First-principles data

At the r²SCAN+rVV10//rev-vdW-DF2 level, H2 adsorbed on Ru(10-15) precovered with 1.8 dmbd per nm² (1.69 nm² cell, dmbd: 2,3-dimethylbutadiene) (remark: the same calculation in rev-vdW-DF2 missed its lab check on clean surfaces; an adsorbed state may be short-lived; it may split as it lands; the clean surface's cell may differ in width) shows a change in adsorption energy from the clean surface (positive if weaker) of 0.06 eV.